When TlBrO4 (Pnma) is calculated with HSE, the theoretical band gap is 4.80 eV.